DFT results

At the BEEF-vdW level, a (10$\bar{1}$0) slab of In$_{2}$AuPd [No. 164] (3.6 Å film) (remark: doubtful) shows a density of states within about 0.2 eV of the Fermi energy of 0.545 states/eV per atom. According to PBEsol+SOC, the (110) surface of RuFeAl2 [Fm-3m] (4.1 Å film) has a density of states within about 0.2 eV of the Fermi energy of 1.125 states/eV per atom, a maximum local spin moment of 2.401 Bohr magnetons and a largest magnitude of the atomic orbital moment μ$_{L}$ of 0.086 Bohr magnetons. According to GAM, a (101) slab of CoCeSb$_{2}$ [No. 129] (11.8 Å film) (remark: doubtful) has a density of states within about 0.2 eV of the Fermi energy of 1.879 states/eV per atom, a spin polarization near the Fermi level of 34.22 % and a maximum local spin moment of 1.200 Bohr magnetons. At the DFT (LDA) level, AlCoRu [No. 63] shows a density of states within about 0.2 eV of the Fermi energy of 1.127 states/eV per atom, a spin polarization near the Fermi level of -11.88 % and a maximum local spin moment of 1.330 Bohr magnetons. According to MS0, the (100) surface of CaPdMnGe2 [I-4m2] (6.2 Å film) has a density of states within about 0.2 eV of the Fermi energy of 0.448 states/eV per atom, a spin polarization near the Fermi level of 21.31 % and a maximum local spin moment of 3.951 Bohr magnetons. At the DFT-PBEsol level, a (100) film of Pd4Au5 (about 8 Å thick ({110} on the underlying cubic axes), with Cu for the outermost Au) shows a density of states within about 0.2 eV of the Fermi energy of 0.832 states/eV per atom. According to r2SCAN+SOC, W$_{4}$V$_{5}$Ta [No. 123] has a density of states within about 0.2 eV of the Fermi energy of 1.038 states/eV per atom. At the r2SCAN+D3(BJ)-ATM level, AuScBa [No. 129] shows a density of states within about 0.2 eV of the Fermi energy of 1.496 states/eV per atom. At the DFT-PBEsol level, a (11$\bar{2}$0) slab of WTa$_{2}$N$_{3}$ [No. 187] (4.4 Å film) shows a density of states within about 0.2 eV of the Fermi energy of 0.896 states/eV per atom. According to HSE06+D3(BJ), PdZrMoSe6 [Cm] has a density of states within about 0.2 eV of the Fermi energy of 0.157 states/eV per atom. At the DFT-r2SCAN level, the (100) surface of Ti3Zr2C2N3 [C2/m] (13.5 Å film) shows a density of states within about 0.2 eV of the Fermi energy of 0.359 states/eV per atom. At the DFT-HSE06 level, a (110) slab of AlIn$_{2}$Zr$_{3}$ [No. 123] (4.4 Å film) shows a density of states within about 0.2 eV of the Fermi energy of 1.345 states/eV per atom. At the DFT-HSE06 level, a (010) slab of NbTaV$_{2}$O$_{8}$ [No. 71] (9.8 Å film) (remark: doubtful: the run may have ended in a false, metastable or unconverged electronic or spin state) shows a density of states within about 0.2 eV of the Fermi energy of 0.074 states/eV per atom and a spin polarization near the Fermi level of 99.96 %. At the vdW-DF3-opt2 level, a (010) slab of VNbC [No. 62] (8.9 Å film) shows a density of states within about 0.2 eV of the Fermi energy of 0.593 states/eV per atom. At the DFT (LDA) level, the (10-10) surface of CaCu2Si [P63/mmc] (10.5 Å film) (remark: doubtful) shows a density of states within about 0.2 eV of the Fermi energy of 0.462 states/eV per atom. According to r2SCAN+D3(BJ)-ATM, Sn$_{2}$Sc$_{6}$O [No. 164] has a density of states within about 0.2 eV of the Fermi energy of 1.151 states/eV per atom. At the DFT-PBEsol level, a (10$\bar{1}$0) slab of AlInAg$_{2}$Sc$_{4}$ [No. 166] (5.6 Å film) shows a density of states within about 0.2 eV of the Fermi energy of 1.111 states/eV per atom. According to WC, a (101) surface slab of AuTa (about 8 Å thick ({221} on the underlying cubic axes), with Pd for the outermost Au) has a density of states within about 0.2 eV of the Fermi energy of 0.472 states/eV per atom. At the DFT-HSE06 level, the (110) surface of HfZrCSi [P4/mmm] (5.0 Å film) shows a density of states within about 0.2 eV of the Fermi energy of 0.144 states/eV per atom. At the DFT-r2SCAN level, a (110) slab of Ga$_{2}$CuPd$_{3}$ [No. 123] (6.6 Å film) (remark: doubtful) shows a density of states within about 0.2 eV of the Fermi energy of 0.229 states/eV per atom. At the DFT-r2SCAN level, a (001) film of Pd3AuSn (about 9 Å thick (on the ordered crystal's own axes), with Ag for the outermost Sn) shows a density of states within about 0.2 eV of the Fermi energy of 0.390 states/eV per atom. At the DFT-HSE06 level, a (100) slab of AlRh$_{2}$Mg$_{2}$ [No. 127] (9.4 Å film) shows a density of states within about 0.2 eV of the Fermi energy of 0.315 states/eV per atom. At the DFT-r2SCAN level, a (11$\bar{2}$0) slab of PtCoFe [No. 187] (10.2 Å film) shows a density of states within about 0.2 eV of the Fermi energy of 0.587 states/eV per atom, a spin polarization near the Fermi level of -58.01 % and a maximum local spin moment of 3.172 Bohr magnetons. At the DFT (LDA) level, a (100) surface slab of Ga$_{2}$Co$_{2}$Sr (about 10 Å thick, with Sn for the outermost Ga) shows a density of states within about 0.2 eV of the Fermi energy of 0.797 states/eV per atom, a spin polarization near the Fermi level of -27.66 % and a maximum local spin moment of 0.898 Bohr magnetons. According to DFT-HSE06, the (010) surface of Ta2NbP [Cmcm] (14.4 Å film) has a density of states within about 0.2 eV of the Fermi energy of 0.503 states/eV per atom. At the SOGGA level, a (100) film of LaAg2Zn2 (about 8 Å thick (on the ordered crystal's own axes), with Hg for the outermost Ag) (remark: doubtful) shows a density of states within about 0.2 eV of the Fermi energy of 0.663 states/eV per atom. According to DFT-HSE06, ZrTi4Co [P4/mmm] has a density of states within about 0.2 eV of the Fermi energy of 0.694 states/eV per atom, a spin polarization near the Fermi level of -1.47 % and a maximum local spin moment of 1.587 Bohr magnetons. According to DFT-r2SCAN, the (11-20) surface of TaWMo2C4 [P3m1] (4.4 Å film) has a density of states within about 0.2 eV of the Fermi energy of 0.549 states/eV per atom. At the DFT-r2SCAN level, a (010) slab of AgOF [No. 12] (7.2 Å film) (remark: doubtful: the cell's symmetry or starting geometry may have kept it from a lower structure) shows a density of states within about 0.2 eV of the Fermi energy of 0.706 states/eV per atom. According to r2SCAN+SOC, a (110) slab of RhMgSb [No. 216] (13.1 Å film) has a density of states within about 0.2 eV of the Fermi energy of 0.567 states/eV per atom. According to DFT-PBEsol, a (110) surface slab of InPtMg (about 11 Å thick, with Cd for the outermost In) has a density of states within about 0.2 eV of the Fermi energy of 0.449 states/eV per atom. According to TASK, a (11$\bar{2}$0) slab of AlGa$_{2}$Ni$_{2}$ [No. 164] (4.0 Å film) has a density of states within about 0.2 eV of the Fermi energy of 0.586 states/eV per atom.